Calculated properties

* HfSSe in P3m1, two-dimensional (2D) nanosheet, 4 monolayers: PBE0@PBE (remark: doubtful) electron affinity χ 4.4 eV